Computed values

Formula, Symmetry, Method, States at the Fermi level [per eV per atom]
BaNiRuAs2, I-4m2, r2SCAN, 0.71